Calculated properties

According to r2SCAN, the Σ21 (4-21)[11-2] symmetric tilt grain boundary in bcc W has a radius of the largest interstitial hole, to the nearest nucleus of 2.25 Å.

At the LAK on r2SCAN geometries level, an O atom (bonded to 1 Ga and 3 Zn at 1.84 to 2.12 Å) in a-GaZnO (Ga:Zn = 1:2) (non-defective cell, melt-quench realization 2) (remark: such values missed their lab check; a learned potential made the glass) shows a quadrupole coupling C_Q of ¹⁷O of -4.13 MHz.

At the DD-r2SCAN level, a vacancy of O in alpha-Al2O3 (R-3c) (net spin 1 μB at charge -1 and 0 μB at charge -2) (remark: one charge is never the lowest (negative U)) shows a mass-weighted displacement ΔQ between the charge states (-1/-2) of 2.22 amu^½ Å and a largest displacement of an atom between the charge states (-1/-2) of 0.29 Å.

According to r2SCAN, a hydroxyl's H at interstitial H (charge -1; with two electrons trapped on metals) in low-density a-InGaZnO₄ model with ρ = 5.53 g·cm⁻³ (remark: such values missed their lab check, which had only other elements; a learned potential made the glass; some sites may ionize in a larger cell; some sites aren't minima in HSE06; most sites include a lasting rearrangement of the glass; most sites are probably less stable than at charge +1) has a size of the quadrupole coupling C_Q of ²H (mean over the 3 sites where its O is bonded to 3 In) of 0.257 MHz, a size of the quadrupole coupling C_Q of ²H (mean over the 4 sites where its O is bonded to 1 In and 1 Ga) of 0.217 MHz, a size of the quadrupole coupling C_Q of ²H (mean over the 3 sites where its O is bonded to 1 In, 1 Ga and 1 Zn) of 0.256 MHz and a size of the quadrupole coupling C_Q of ²H (mean over the 3 sites where its O is bonded to 1 In and 1 Zn) of 0.264 MHz.

According to r2SCAN+rVV10 on r2SCAN geometries, an added Cu atom in a-SrTiO₃ (q = +2 e, averaged over the simulation cells) (remark: not checked against measurements; a learned potential made the glass) has a barrier to migrate 10 Å from its lowest site of 2.12 eV.

At the r2SCAN level, wurtzite Al0.67Sc0.33N with Gd on 8.33% of the cation sites (stress-free, one quasi-random Al28Sc16Gd4N48 cell, uniform polarization reversal through the layered hexagonal structure) (remark: the same calculation in r2SCAN+rVV10 missed its lab check; real films switch at far lower fields) shows an intrinsic coercive field from the path's steepest slope (forward) of 14.8 MV/cm and an intrinsic coercive field from the path's steepest slope (backward) of 15.0 MV/cm.

At the HSE06-D3//r2SCAN+rVV10 level, SiH2Cl2 adsorbed on chlorinated rutile TiO2(110), with 2.6 terminal Cl and 2.6 bridging Cl per nm² (coverage 0.87 per nm², intact) (remark: not checked against measurements; depends on the slab's thickness; at best metastable, as a reacted form is lower in r2SCAN+rVV10) shows an adsorption energy (negative if bound) of -0.89 eV.

At the r2SCAN on HSE06 geometries level, an interstitial O atom (Oᵢ) in β-Si₃N₄ (charge +1, spin 1/2, about C1 symmetry, nucleus: N with 3 Si at 1.70 to 1.75 Å, 3.29 Å from the atom with the most spin) shows a quadrupole coupling eQVzz/h of ¹⁴N of -2.13 MHz and a net spin on the atom (in its Voronoi cell) of 0.022 electrons.

At the r2SCAN level, an interstitial Cl atom (Clᵢ) in diamond (C) (lowest-energy state along the hop path) (remark: this method missed its lab check) shows a lowest principal value of the elastic dipole (positive if it expands the crystal) (charge +1, Fermi level at the valence band top) of 24.8 eV, a middle principal value of the elastic dipole (positive if it expands the crystal) (charge +1, Fermi level at the valence band top) of 36.0 eV and a highest principal value of the elastic dipole (positive if it expands the crystal) (charge +1, Fermi level at the valence band top) of 95.7 eV.

At the r2SCAN+rVV10//rev-vdW-DF2 level, Al(CH₃)₃F on Rh(111) (remark: the same calculation in rev-vdW-DF2 missed its lab check; a bond is so stretched that an adsorbate may be little more than its pieces; a pose with a barely broken bond is lower; some starts fell apart, so it may be short-lived; the slab's lower magnetic state isn't used) shows a formation energy (against Al(s), CH4(g), HF(g) and H2(g)) of -0.46 eV.

According to scalar-relativistic r2SCAN, an isolated pair of neutral Cr and Os atoms (lowest electronic state found, relative to the separate atoms) (remark: not checked against measurements; lacks spin-orbit coupling, which matters here) has an interaction energy (1 Å apart) of 128.6 eV, an interaction energy (1.1 Å apart) of 75.12 eV, an interaction energy (1.2 Å apart) of 42.69 eV, an interaction energy (1.3 Å apart) of 23.15 eV, an interaction energy (1.4 Å apart) of 11.66 eV and an interaction energy (1.5 Å apart) of 5.089 eV.

According to RPBE//rev-vdW-DF2, OH/IrSi(011), Si-terminated (axes b < a < c) (supercell area of 1.57 nm²) (remark: not checked against measurements; the surface itself rearranges) has a mean formation energy per adsorbate (10.2 per nm², against H2O(g) and H2(g)) of -0.32 eV.

According to RPBE//rev-vdW-DF2, acac ligand detachment from Ru(acac)3* to give Ru(acac)2* + acac* on Ru(0001) with H preadsorbed at 7.5 × 10¹⁴ atoms/cm² (1.59 nm² cell, acac: acetylacetonate) (remark: DFT didn't follow the whole path; the clean surface's value is doubtful) has an energy of the transition state less that on the clean surface, both relative to the gas of 0.44 eV.

At the RPBE//rev-vdW-DF2 level, AlF₂ on Mo(321) (remark: the same calculation in rev-vdW-DF2 missed its lab check) shows a formation energy (against Al(s), HF(g) and H2(g)) of -4.02 eV.

According to TASK on r2SCAN+rVV10 geometries, 2H-WSe2 (P63/mmc) with As on 6.25% of the Se sites (2.0×10²¹ cm⁻³) (bulk layered crystal, periodic array of neutral dopants, at the undoped r2SCAN+rVV10 lattice, no spin-orbit coupling) (remark: the same calculation in HSE06 missed its lab check; the sampled k-points may miss some valleys) has an optical effective mass (undoped host with as many holes in jellium) of 0.873 m_e and a unscreened plasma energy (undoped host with as many holes in jellium) of 1.78 eV.

According to r2SCAN, cobalt–silicon divacancy in cubic CoSi₂ (Fm-3m) (remark: this method missed its lab check on diffusion in compounds) has a migration barrier of 0.97 eV and an activation energy of diffusion, formation plus migration (stoichiometric crystal at 300 °C) of 4.01 eV.

According to scalar-relativistic Hartree-Fock, a two-atom system of uncharged Os and Pt in free space (lowest potential curve found, separated-atom asymptote set to zero) (remark: not checked against measurements) has an interaction energy (0.45 Å apart) of 7780.0 eV, an interaction energy (0.5 Å apart) of 5434.2 eV, an interaction energy (0.6 Å apart) of 2768.7 eV, an interaction energy (0.7 Å apart) of 1526.3 eV, an interaction energy (0.8 Å apart) of 877.4 eV and an interaction energy (0.9 Å apart) of 518.5 eV.

At the HSE06 level, a S substitutional on O (S_O) in baddeleyite-type HfO₂ (O site with Hf coordination number 3 and average bond distance 2.08 Å, supercell moment 1 μB for charge +1, 0 μB for charge 0) (remark: it has rearranged away from the named sites; one charge is never the lowest (negative U); such values missed their lab check) shows an emission width at 0 K (electron capture at charge +1) of 0.61 eV.

At the r2SCAN on r2SCAN+rVV10 geometries level, an O atom (in C3H9O3Si; bonded to C and Si; accepting an H bond from O; one of 3 alike) of the adsorbed product of the step O-H* + SiPh(OMe)3 → O-Si(OMe)3* + C6H6 on silanol-terminated SiO₂ (α-cristobalite, (101) face) with 4.9 single ≡Si–OH sites per nm² (adsorbed at a surface density of 0.61 × 10¹⁴ per cm²) (remark: the product may have lower forms) shows a Bader charge of O (ground state) of -1.38 e, a Bader charge of O (with the core hole, counting its charge) of -0.78 e, an adsorbate's gain of Bader electrons with the core hole (which overstates the charge transfer) of 0.10 and a range of the initial-state O 1s shifts over the like atoms (highest less lowest) of 0.41 eV.

According to r2SCAN, a Zn atom (bonded to 4 O; 2.47 Å from the defect) at interstitial H (charge +1; as a hydroxyl; nearest metals Zn at 2.5 Å, Zn at 2.6 Å, In at 2.7 Å, In at 3.0 Å and Zn at 3.3 Å) in a-InGaZnO (In:Ga:Zn = 5:1:6) (remark: not checked against measurements; a learned potential made the glass; without the cell's charged background, about 0.2 eV higher per unit of positive charge; with the core hole its sign may differ) has an initial-state Zn 1s binding-energy shift (relative to its element's mean in the defect-free film) of 0.41 eV and an initial-state Zn 1s binding-energy shift (relative to the same atom without the defect) of 0.42 eV.

According to LAK on r2SCAN geometries, an O atom (bonded to 1 In and 2 Ga; 3.30 Å from the defect) at an O vacancy holding one H (charge +1; as H on metal; the missing O was bonded to 2 Ga and 1 Zn; nearest metals Ga at 1.7 Å, Zn at 1.9 Å, Ga at 2.1 Å, Ga at 2.9 Å and In at 3.5 Å) in a-InGaZnO (In:Ga:Zn = 1:3:2) (remark: such values missed their lab check; a learned potential made the glass) has a quadrupole coupling C_Q of ¹⁷O of 4.34 MHz.

At the B2GP-PLYP-D3(BJ)//ωB97X-D3(BJ) level, the gas-phase ion-pair formation e⁻ + Nb(NtBu)(NEt2)3 → Nb(NEt2)3⁺ (rearranged) + NtBu⁻ + e⁻ (remark: not checked against measurements) shows a thermochemical threshold energy at 0 K of 10.53 eV.

According to rev-vdW-DF2, outward diffusion of O at the Al-terminated γ-TiAl(110) surface (indices of the four-atom cell, 1.5 O atoms/nm², from its most stable site 2.15 to 5 Å deep to that up to 2.15 Å deep) (remark: not checked against measurements) has an overall barrier (without zero-point energy) of 1.21 eV, a zero-point correction to the barrier of -0.03 eV and a rate prefactor (300 °C) of 8.6e+12 s⁻¹.

According to r2SCAN+rVV10, a single ruthenium adatom on Cu(111) whose surface layer is a quarter Sb (remark: this method missed its lab check on metal adatoms; the added element's arrangement is assumed; one such structure, met by chance) has an adsorption energy from the free atom, once it has entered or rearranged the surface of -5.253 eV.